Computed values

Ag1 In1 Mg2 Se4 [Cm], interstitial H by the study of a defect (r2SCAN+rVV10, against HSE06's band edges) -> energy of formation of the defect with the Fermi energy at the gap centre, in the growth limit that favours it 1.26 eV
Cd1 Hg2 Se3 [Cc], interstitial Cu by r2SCAN+rVV10 (remark: with the framework broken) -> Cu binding energy (one added atom) -1.04 eV
Bi1 Sc4 Se3 [Pmmm], neutral Se vacancy defect, Se-rich by r2SCAN -> energy of formation 4.03 eV
Cu5S4 [I-42m], (101) surface by r2SCAN -> surface energy 0.59 J m⁻²